Simulation summary

According to r2SCAN meta-GGA, YOs2B3 (Cmcm) has a volume of 11.4 Å³ per atom. According to r2SCAN+U, Cs₃NiO₂(O₂)₂ (P1̄) has a volume of 22.7 Å³ per atom. According to r2SCAN meta-GGA, EuGe₂ (P3̄m1) has a bulk modulus of 53 GPa. According to r2SCAN meta-GGA, Ni₂CuB (Cmcm) has a formation energy of -0.13 eV per atom. According to DFT (PBE), Nb₂IrB₂ (Cmmm) has a volume of 12.1 Å³ per atom. According to r2SCAN+rVV10, Cs₂Pt (P6₃/mmc) has a density of 7.08 g/cm³, an energy above competing phases of 26 meV/atom and a cohesive energy of 2.65 eV/atom. According to DFT (PBE), CuZr₄Se₄ (P4̄3m) has a volume of 20.3 Å³ per atom. At the r2SCAN meta-GGA level, ZnMo6S8 (P-1) shows a volume of 19.2 Å³ per atom. At the HSE06 hybrid DFT level, beta-HgCrO₄ shows a computed least direct gap of 2.73 eV. According to r2SCAN meta-GGA, GdPtSi (I41md) has an energy given off on taking up O2 of 10.27 eV per molecule and a mass that the first step takes up as O2 of 3.2 %. At the r2SCAN+U level, Li5Fe4O9 (C2/m) shows a volume of 9.1 Å³ per atom. At the r2SCAN+rVV10 level, LiOH (P4/nmm) shows a magnetic moment of 0.00 μB per atom. At the r2SCAN meta-GGA level, Li₂LaSb₂ (P3̄m1) (ISPIN = 1) shows a volume of 28.1 Å³ per atom. According to PBE with independent particles and HSE06's gap, at long wavelengths, Ba₃Tm₄O₉ (R3) (gap: HSE06, wavelength: 589, thickness: 500) has a long-wave refractive index by independent particles of 1.97 and a long-wave birefringence by independent particles of 0.025. According to DFT (PBE), KGdS₂ (R3̄m) has a formation energy of -1.90 eV per atom. At the r2SCAN meta-GGA level, Pa₂OsAs (R3̄m) shows a bulk modulus of 126 GPa.